SevenNet-l3i5 (machine-learned potential) run on Cd3In3P3Se2S in Cm, at 1.5 GPa finished: lowest optical phonon frequency at Γ (imaginary shown as negative) = 45.04 cm^-1
PBEsol run on orthorhombic Ti₂TaHfN₄ in Pmm2 finished: ΔEf = -1.67 eV atom⁻¹
PBEsol run on TaMoRu3Ag3 in P-6m2, on the lattice of TaMoRu3Pt3 finished: e-ph resistivity at room temperature (I ∥ ab) = 69.92 μΩ cm, phonon-limited resistivity along the c axis at room temperature = 71.12 μΩ cm, electron-phonon coupling strength λ = 0.970, electronic mean free path at room temperature = 2.522 nm
r2SCAN run on hexagonal RhRu in P6̄m2 (remark: without LO-TO splitting) finished: highest optical phonon frequency at Γ = 242 cm^-1
PET-MAD-S 1.6 (machine-learned potential) run on orthorhombic HfZr₂N in Immm finished: bulk modulus K = 109 GPa
PBEsol run on rhombohedral Li₂RbAsBr₆ in R3̄ (remark: without LO-TO splitting) finished: highest optical phonon frequency at Γ = 294 cm^-1
LDA run on tetragonal Bi₂GaIn in I4̄2d finished: cell volume per atom = 33.4 Å³ per atom
Hartree-Fock run on Cd2Sb2O7 in C2/m finished: polycrystalline shear modulus in the Voigt-Reuss-Hill approximation = 31.17 GPa, Hill Young's modulus EH = 84.62 GPa, isotropic Poisson ratio (VRH) = 0.357, longitudinal wave speed cL in a polycrystal = 5.027 km/s, transverse acoustic velocity vT in polycrystalline form = 2.369 km/s
PET-OMAD-S (machine-learned potential) run on tetragonal AlGa₂ZnCa in I4̄m2 finished: cell volume per atom = 18.8 Å³ per atom
PET-MAD-S 1.6 (machine-learned potential) run on In3Al2Sb2As3 in R3m, -2% uniaxial strain along [1-100] finished: lowest optical phonon frequency at Γ (imaginary shown as negative) = 29.42 cm^-1
PBEsol run on CsLuSSe in R3m (remark: doubtful) finished: orientationally averaged effective hole mass (harmonic average) = 0.500 m_0
HISS run on hexagonal InCu₃Ag₂ in P6̄2m finished: density of electronic states g(E) within roughly 0.2 eV on either side of the Fermi level = 0.236 states/eV per atom
PBEsol run on In2Te5 in I4/m, -3% biaxial strain in the (001) plane (remark: doubtful) finished: static dielectric constant = 28.1
mBEEF run on cubic OsTaLiSi in F4̄3m finished: cell volume per atom = 13.4 Å³ per atom
PET-OMat-S (machine-learned potential) run on tetragonal MoWCdSrO₈ in I4̄ finished: polycrystalline shear modulus in the Voigt-Reuss-Hill approximation = 20.07 GPa, Hill Young's modulus EH = 55.15 GPa, second-order elastic constant C11 = 118.5 GPa, second-order elastic constant C12 = 53.37 GPa, second-order elastic constant C13 = 53.20 GPa, second-order elastic constant C33 = 101.9 GPa
PET-OMAD-S+D3(BJ) (machine-learned potential) run on ZnN6 in P21/c, +1.5% uniaxial strain along [010], other dimensions held finished: lowest optical phonon frequency at Γ (imaginary shown as negative) = 28.68 cm^-1
SCAN run on cubic AlTiSr₂O₆ in Fm3̄m finished: density of electronic states g(E) within roughly 0.2 eV on either side of the Fermi level = 0.420 states/eV per atom
PBEsol run on GaAl3B2P6 in P3m1 finished: second-order elastic constant C13 = 52.46 GPa, second-order elastic constant C33 = 236.3 GPa, second-order elastic constant C44 = 48.03 GPa, isotropic Poisson ratio (VRH) = 0.259, Vickers hardness HV from an empirical formula = 8.638 GPa, longitudinal wave speed cL in a polycrystal = 7.844 km/s
PET-OMat-S (machine-learned potential) run on tetragonal Rh₄TiTa₃ in I4/mmm (remark: without LO-TO splitting) finished: highest optical phonon frequency at Γ = 243 cm^-1
PET-OMat-S (machine-learned potential) run on rhombohedral AlIn₃P₃Sb in R3m, +3.38% shear strain between [0001] and [11-20] finished: strain energy = 2.417 meV atom⁻¹, shearing stress (τ) = 0.832 GPa
MACE-MPA-0 (machine-learned potential) run on orthorhombic Al₂Ca₂Se₅ in Ima2 finished: polycrystalline shear modulus in the Voigt-Reuss-Hill approximation = 20.79 GPa, Hill Young's modulus EH = 54.66 GPa, isotropic Poisson ratio (VRH) = 0.315, longitudinal wave speed cL in a polycrystal = 4.443 km/s, transverse acoustic velocity vT in polycrystalline form = 2.310 km/s, Debye temperature from elastic constants = 263.1 K
MACE-MPA-0 (machine-learned potential) run on rhombohedral AlGa₂Sc₂N₅ in R3m finished: polycrystalline shear modulus in the Voigt-Reuss-Hill approximation = 105.1 GPa, Hill Young's modulus EH = 271.1 GPa, second-order elastic constant C11 = 413.0 GPa, second-order elastic constant C12 = 151.1 GPa, second-order elastic constant C13 = 95.76 GPa, second-order elastic constant C33 = 423.3 GPa
PBEsol run on cubic Ta₂NaRbO₆ in Fm3̄m finished: me* = 0.39 m_0
PET-OMAD-S (machine-learned potential) run on rhombohedral V₂Ta₅ in R3̄m finished: second-order elastic constant C44 = 28.80 GPa, isotropic Poisson ratio (VRH) = 0.426, longitudinal wave speed cL in a polycrystal = 3.779 km/s, transverse acoustic velocity vT in polycrystalline form = 1.355 km/s, Debye temperature from elastic constants = 180.4 K
OFR2 run on orthorhombic CdZnI₄ in P222₁ finished: me* = 0.39 m_0
HSE06 run on tetragonal Al₂GaInN₄ in I4̄2m, +1.2% biaxial strain in the (001) plane finished: calculated minimum vertical band gap = 3.100 eV
rVV10 run on monoclinic InPd₂F₈ in C2/m (remark: without LO-TO splitting) finished: highest optical phonon frequency at Γ = 556 cm^-1
r2SCAN run on orthorhombic ZrY₂P₃ in Fmmm finished: cell volume per atom = 21.2 Å³ per atom
HSE06 run on tetragonal ZnCo₂V in P4/mmm finished: ΔEf = 0.19 eV atom⁻¹
vdW-DF-C09 run on orthorhombic WMnB₄ in Immm finished: net magnetization = 0.47 μ_B/atom
PET-MAD-S 1.6 (machine-learned potential) run on tetragonal SnCa₂GeAs₄ in I4̄ finished: cell volume per atom = 27.6 Å³ per atom
r²SCAN+D3(BJ) run on trigonal ZrHf₂Se₂Te₄ in P3m1, +1.6% uniaxial strain along [11-20], other dimensions held (remark: without LO-TO splitting) finished: highest optical phonon frequency at Γ = 235 cm^-1